Crystal  Symmetry  Case  Theory  Remark  Result
HfTiGe2  Pmma  +3.6% biaxial strain in the (001) plane, other dimensions held  PBEsol  -  mean distance to the nearest neighbour 2.772 Å; shortest distance from Ge to its first shell of neighbours 2.772 Å; longest distance from Ge to its first shell of neighbours 3.135 Å
trigonal Mo₂SeTe₃  P3m1  biaxially strained by +1.5% in the (0001) plane, cell otherwise fixed  PBE+D3(BJ)  -  mean distance to the nearest neighbour 2.668 Å; shortest distance from Se to its first shell of neighbours 2.566 Å; longest distance from Se to its first shell of neighbours 2.566 Å
orthorhombic magnesium sulphate (MgSO₄)  Cmcm  applied [010]–[100] shear of +5.4%  PBE  -  mean distance to the nearest neighbour 1.574 Å; shortest distance from O to its first shell of neighbours 1.466 Å; longest distance from O to its first shell of neighbours 1.514 Å
rhombohedral Na₂ClBr  R3̄m  cell parameters taken from Ag₂ClBr  LDA  -  mean distance to the nearest neighbour 2.710 Å; mean distance from the Na site to its 6 nearest neighbours 2.736 Å
orthorhombic MnFe₂  Cmme  biaxially strained by +2.4% in the (100) plane, cell otherwise fixed  PBEsol  -  mean distance to the nearest neighbour 2.422 Å; shortest distance from Fe to its first shell of neighbours 2.439 Å; longest distance from Fe to its first shell of neighbours 2.472 Å
MnFePdNi5  Amm2  +3% biaxial strain in the (001) plane, other dimensions held  PBE  -  mean distance to the nearest neighbour 2.535 Å; shortest distance from Ni to its first shell of neighbours 2.505 Å; longest distance from Ni to its first shell of neighbours 2.706 Å
orthorhombic TiCrB₃  Cmcm  cell parameters taken from TiMoB₃  PBEsol  -  mean distance to the nearest neighbour 1.978 Å; mean distance from the Cr site to its 12 nearest neighbours 2.365 Å
rutile vanadium dioxide  -  -3.6% [001] uniaxial strain, lateral dimensions fixed  PBE  -  mean distance to the nearest neighbour 1.901 Å; shortest distance from O to its first shell of neighbours 1.901 Å; longest distance from O to its first shell of neighbours 1.927 Å
tetragonal tungsten dioxide (WO₂)  P4₂/mnm  cell parameters taken from GeO₂  PBE  -  mean distance to the nearest neighbour 1.865 Å; mean distance from the W site to its 6 nearest neighbours 1.925 Å
TaTi3Se8  P-3m1  +3.6% biaxial strain in the (0001) plane, other dimensions held  PBE+D3(BJ)  -  mean distance to the nearest neighbour 2.583 Å; shortest distance from Ta to its first shell of neighbours 2.626 Å; longest distance from Ta to its first shell of neighbours 2.626 Å
Cd5ZnS3Se3  P3m1  +1% biaxial strain in the (0001) plane, other dimensions held  r2SCAN  -  mean distance to the nearest neighbour 2.546 Å; shortest distance from Cd to its first shell of neighbours 2.553 Å; longest distance from Cd to its first shell of neighbours 2.670 Å
orthorhombic PtNiAl₂  Pmn2₁  -4.5% [010] uniaxial strain, lateral dimensions fixed  PBE  -  mean distance to the nearest neighbour 2.505 Å; shortest distance from Al to its first shell of neighbours 2.469 Å; longest distance from Al to its first shell of neighbours 2.824 Å
Y2ScInN4  R3m  -4.5% biaxial strain in the (0001) plane, other dimensions held  PBEsol  -  mean distance to the nearest neighbour 2.265 Å; shortest distance from In to its first shell of neighbours 2.266 Å; longest distance from In to its first shell of neighbours 2.289 Å
tetragonal LaIn₂Sn  P4/mmm  biaxially strained by +1.5% in the (110) plane, cell otherwise fixed  PBE  -  mean distance to the nearest neighbour 3.346 Å; shortest distance from La to its first shell of neighbours 3.346 Å; longest distance from La to its first shell of neighbours 3.460 Å
orthorhombic MgZnSiO₄  Imma  biaxially strained by +1.6% in the (001) plane, cell otherwise fixed  PBEsol  -  mean distance to the nearest neighbour 1.868 Å; shortest distance from Zn to its first shell of neighbours 2.052 Å; longest distance from Zn to its first shell of neighbours 2.165 Å
hexagonal vanadium monoselenide (VSe)  P6₃/mmc  cell parameters taken from VP  PBE  -  mean distance to the nearest neighbour 2.395 Å; mean distance from the Se site to its 6 nearest neighbours 2.395 Å
rhombohedral ZrV₄N₅  R3̄m  cell parameters taken from ZrTi₄N₅  PBE  -  mean distance to the nearest neighbour 2.135 Å; mean distance from the V site to its 6 nearest neighbours 2.133 Å
orthorhombic ferrous orthosilicate (Fe₂SiO₄)  Fmm2  applied [010]–[100] shear of +4.5%  LDA  -  mean distance to the nearest neighbour 1.733 Å; shortest distance from Si to its first shell of neighbours 1.636 Å; longest distance from Si to its first shell of neighbours 1.643 Å
rhombohedral AlTiCN  R3m  cell parameters taken from InTiCN  PBE  -  mean distance to the nearest neighbour 2.137 Å; mean distance from the Al site to its 6 nearest neighbours 2.269 Å
WVS₄  -  free-standing 2D crystal, under an in-plane biaxial strain of +0.8%  PBEsol  -  mean distance to the nearest neighbour 2.355 Å; height between the outermost atoms 3.026 Å; shortest distance from W to its first shell of neighbours 2.381 Å; longest distance from W to its first shell of neighbours 2.394 Å
CoCrS₂I₂  -  free-standing 2D crystal, cell parameters taken from CoCrS₂Br₂  PBEsol  -  mean distance to the nearest neighbour 2.386 Å; height between the outermost atoms 5.969 Å; mean distance from the I site to its 2 nearest neighbours 2.621 Å
tetragonal Hf₂CN  P4/mmm  cell parameters taken from Ti₂CN  PBE  -  mean distance to the nearest neighbour 2.143 Å; mean distance from the Hf site to its 6 nearest neighbours 2.144 Å
SnZnSeTe  -  free-standing 2D crystal  rev-vdW-DF2  -  mean distance to the nearest neighbour 2.615 Å; height between the outermost atoms 9.231 Å; lattice constant a 4.243 Å; lattice constant b 4.647 Å; mean distance from the Zn site to its 3 nearest neighbours 2.528 Å
triclinic MgTiS₃  P1  applied [100]–[010] shear of +1.5%  r2SCAN  -  mean distance to the nearest neighbour 2.371 Å; shortest distance from Mg to its first shell of neighbours 2.453 Å; longest distance from Mg to its first shell of neighbours 2.675 Å
trigonal Sn₂Zn₂S₃Se  P3m1  cell parameters taken from Hg₂Zn₂S₃Se  PBEsol  -  mean distance to the nearest neighbour 2.402 Å; mean distance from the Sn site to its 4 nearest neighbours 2.698 Å
In3AsSb2  P3m1  on the lattice of Ga3AsSb2  PBEsol  -  mean distance to the nearest neighbour 2.571 Å; mean distance from the In site to its 4 nearest neighbours 2.587 Å
cuprite copper(I) oxide  -  applied [001]–[110] shear of +1.5%  PBE  -  mean distance to the nearest neighbour 1.865 Å; shortest distance from O to its first shell of neighbours 1.865 Å; longest distance from O to its first shell of neighbours 1.867 Å
SnTeSe  -  sheet, on the lattice of WTeSe  PBEsol  -  mean distance to the nearest neighbour 2.744 Å; height between the outermost atoms 6.799 Å; mean distance from the Sn site to its 8 nearest neighbours 3.162 Å
tetragonal Sr₃ZrHf₂O₉  P4/mmm  cell parameters taken from Sr₃ZrTi₂O₉  r2SCAN  -  mean distance to the nearest neighbour 2.160 Å; mean distance from the Hf site to its 6 nearest neighbours 1.998 Å
rhombohedral Cu₇Al  R3̄m  biaxially strained by -2.4% in the (112̄0) plane, cell otherwise fixed  PBEsol  -  mean distance to the nearest neighbour 2.466 Å; shortest distance from Cu to its first shell of neighbours 2.456 Å; longest distance from Cu to its first shell of neighbours 2.581 Å
Nb₂SSe₃  -  free-standing 2D crystal  PBEsol  -  mean distance to the nearest neighbour 2.514 Å; height between the outermost atoms 3.400 Å; lattice constant a 3.391 Å; lattice constant b 5.881 Å; mean distance from the Nb site to its 6 nearest neighbours 2.556 Å
CaGaSnH  P3m1  -  PBE  doubtful  mean distance to the nearest neighbour 2.186 Å